Simulation summary

1. PtIn5 (100) [P21/m], 8.3-Å-thick slab: r2SCAN meta-GGA work function 4.11 eV